Computed values

Li2TlAlS4 in C2
functional: SevenNet-0 (machine-learned potential)
atomic volume: 22.5 A^3/atom

Ti3Pd4In2 in P-3m1, No. 164
functional: MACE-MPA-0 (machine-learned potential)
atomic volume: 16.8 A^3/atom